* ZrSSe (P3m1, #156), 2D sheet, 2 layers: vdW-DF-C09 cleavage energy Ecl 0.46 J/m²
* Li3AlGa2S6 (C2, #5), 2D sheet, 1 layer: PBE+D3(BJ) cleavage energy Ecl 0.34 J/m²
* beta-InSe (P63/mmc), sheet, 1 layer: LDA cleavage energy Ecl 0.16 J/m²
* CoIrCl6 (C2, #5), 2D sheet, 1 layer: rev-vdW-DF2 cleavage energy Ecl 0.23 J/m²
* Cu2WS4 (P-42m), sheet, 1 layer: optB88-vdW cleavage energy Ecl 0.35 J/m²
* InTe (R3m), sheet, 2 layers: r2SCAN+D3(BJ) cleavage energy Ecl 0.24 J/m²
* InSbSe3 (R3m, #160), 2D sheet, 2 layers: LDA cleavage energy Ecl 0.27 J/m²
* Sn2MgO3 (Cmme, #67), 2D sheet, 1 layer: rev-vdW-DF2 cleavage energy Ecl 0.25 J/m²
* W2S3Se (Pm), sheet, 2 layers: rev-vdW-DF2 cleavage energy Ecl 0.38 J/m²
* InS (P63/mmc, #194), 2D sheet, 3 layers: PET-MAD-S 1.6+D3(BJ) (machine-learned potential) cleavage energy Ecl 0.32 J/m²
* Hf2ZrSe5Te (Cm), sheet, 2 layers: PBE+D3(BJ) cleavage energy Ecl 0.45 J/m²
* GaSbSe2Te (R3m, #160), 2D sheet, 2 layers: MACE-MPA-0+D3(BJ) (machine-learned potential) cleavage energy Ecl 0.46 J/m²
* HfZr2Se6 (R-3), sheet, 1 layer: PBE+D3(BJ) cleavage energy Ecl 0.44 J/m²
* MgBrI (P3m1, #156), 2D sheet, 3 layers: PBE+D3(BJ) cleavage energy Ecl 0.22 J/m²
* tetragonal SnO, 2D sheet, 1 layer: LDA cleavage energy Ecl 0.59 J/m²
* WTeSe (C2/m), sheet, 2 layers: PET-MAD-S 1.6+D3(BJ) (machine-learned potential) cleavage energy Ecl 0.42 J/m²